[rev-vdW-DF2] Al(CH3CH(CH2)CH3)F* → Al(CH3CH(CH2)CH3)* + F* on the Al/Rh-terminated RhAl(110) surface (remark: this method puts whole depositions too far uphill): reaction energy for separately adsorbed reactants and products = 0.70 eV
[r²SCAN+rVV10//rev-vdW-DF2] reaction dmap* → CH3CHCH2N(CH3)CH3* + O* on Al-terminated θ-CuAl2(001), dmap: 1-dimethylamino-2-propoxide (remark: not checked against measurements): reaction energy for separately adsorbed reactants and products = -1.19 eV
[r²SCAN+rVV10] amorphous SiO2 with 4.1 OH per nm², reaction iPrOH → OiPr* + H* (by O-H scission, opening one of the surface's Si-O bonds; iPrOH = isopropanol), 1.45 nm² cell (remark: not checked against measurements; one patch of a glass that a learned potential made; the slab has a lower form): final-state energy with products adsorbed, relative to reactants at infinite separation = -0.89 eV
[rev-vdW-DF2] the reaction SiHCl* → SiH* + Cl* on Si-terminated C49-TiSi2(021) (axes a < c < b) (remark: not checked against measurements): reaction energy for separately adsorbed reactants and products = -0.67 eV
[r²SCAN+rVV10] bare Mo(110) surface, reaction [C6H17N2Si]* + Mo(C6H6)2 → [C6H17N2Si]Mo(C6H6)* + C6H6 at a full inhibitor layer of bis(dimethylamino)dimethylsilane (bound by SiMe2(NMe2)2 → SiC6H17N2* + ½ H2; 2.0 per nm²), A = 1.54 nm² per cell (remark: not checked against measurements; a structure isn't fully relaxed): ΔEr for non-interacting reactants going to non-interacting products = 2.27 eV
[r²SCAN+rVV10//rev-vdW-DF2] reaction Ru(EtCp)(dmpd)* + H* → Ru(EtCp)* + Hdmpd* on Ru(10-15), Hdmpd: 2,4-dimethyl-1,3-pentadiene, dmpd: 2,4-dimethylpentadienyl (remark: this method puts whole depositions too far uphill): reaction energy for separately adsorbed reactants and products = -1.97 eV
[optB88-vdW//r²SCAN+rVV10] TiN(100) (clean surface), reaction HfCp2Me2 → Hf(C5H5)Me2* + C5H5* (HfCp2Me2 = bis(cyclopentadienyl)dimethylhafnium), A = 1.16 nm² per cell (remark: not checked against measurements): final-state energy with products adsorbed, relative to reactants at infinite separation = -0.96 eV
[rev-vdW-DF2//r²SCAN+rVV10] otherwise H-covered diamond(001)-2×1, reaction CH3* → CH2* + H* (decomposition of an adsorbed fragment; the group's H moves to a surface C atom that is bonded to its site) at the two atoms of one dimer (C-CH3 and bare C), 1.01 nm² cell (remark: not checked against measurements): reaction energy = -0.26 eV
[rev-vdW-DF2] the reaction CHCHCHCHCHCH* + O* → CHCHCHCHCHC* + OH* on Rh(111) (remark: not checked against measurements): reaction energy for separately adsorbed reactants and products = 0.09 eV
[rev-vdW-DF2] elementary step AlBr3* + * → AlBr2* + Br* on W(110) (remark: this method puts whole depositions too far uphill; a pose with a barely broken bond is lower; a bond is so stretched that an adsorbate may be little more than its pieces): reaction energy for separately adsorbed reactants and products = -0.77 eV
[RPBE//rev-vdW-DF2] reaction Ni(Cp)* + H* → Ni* + CpH* on Al/Ni-terminated NiAl(110) (remark: this method puts whole depositions too far uphill): reaction energy for separately adsorbed reactants and products = 1.89 eV
[r²SCAN on r²SCAN+rVV10 geometries] a-SiBCN (8 at.% H, Si28B24N54C8H10 supercell), reaction Si-C + H2O → Si-OH + H-C of one molecule with one Si-C bond, scission of a representative 1.9 Å bond, with 2 N and 2 C around the attacked silicon and 2 B and 2 Si around the leaving carbon, whose other bonds lie 95°, 115° and 130° from it (remark: the same calculation in r2SCAN+rVV10 missed its lab check on reaction energies; the glass is a bond-switching model; other bonds change too; this glass's gap and easiest reactions may be those of defects; the attacked bond doesn't fully break): ΔrE relative to the infinitely separated molecule and glass, negative if exoergic = 1.86 eV